{"formula": "PbGe", "sg": "I-4m2, no. 119", "xc": "MACE-MPA-0 (machine-learned potential)", "average volume per atom [Å³/atom]": 26.2}
{"formula": "KSrHfBiO6", "sg": "F-43m, no. 216", "case": "-0.75% biaxial strain in the (111) plane", "xc": "PET-OMat-S+D3(BJ) (machine-learned potential)", "average volume per atom [Å³/atom]": 14.3}
{"formula": "Cs3LuCl3Br3", "sg": "R3m, no. 160", "case": "at 0.5 GPa", "xc": "PET-OMAD-S (machine-learned potential)", "average volume per atom [Å³/atom]": 40.0}
{"formula": "InGa3Sb4", "sg": "Pmm2, no. 25", "xc": "PBE+D3", "average volume per atom [Å³/atom]": 31.2}
{"formula": "YScAl2O6", "sg": "P-3m1", "xc": "r2SCAN", "average volume per atom [Å³/atom]": 11.1}
{"formula": "MoReTe4", "sg": "P-6m2, no. 187", "xc": "rev-vdW-DF2", "average volume per atom [Å³/atom]": 26.2}
{"formula": "HfWTi3C5", "sg": "R3m, no. 160", "case": "-1.5% biaxial strain in the (0001) plane", "xc": "PET-OMat-S (machine-learned potential)", "average volume per atom [Å³/atom]": 10.5}
{"formula": "TaCrC2", "sg": "P-6m2", "case": "at 10 GPa", "xc": "CHGNet 0.3.0 (machine-learned potential)", "average volume per atom [Å³/atom]": 11.1}
{"formula": "GaAlP2", "sg": "P3m1, no. 156", "case": "at 0.5 GPa", "xc": "PBE", "average volume per atom [Å³/atom]": 21.0}
{"formula": "ZrHfO4", "sg": "P-4m2, no. 115", "xc": "MACE-MPA-0 (machine-learned potential)", "average volume per atom [Å³/atom]": 11.5}
{"formula": "Pb2ScNbO6", "sg": "Amm2, no. 38", "xc": "PBE", "average volume per atom [Å³/atom]": 14.4}
{"formula": "half-Heusler CoMnSb", "sg": "F-43m", "xc": "LDA", "average volume per atom [Å³/atom]": 15.1}